[PET-MAD-S 1.6 (machine-learned potential)] La₃KCs₂Se₆ (C2/m): Debye temperature from elastic constants = 225.8 K